CsKH2 (R3m); r²SCAN; cell volume per atom 26.9 Å3/atom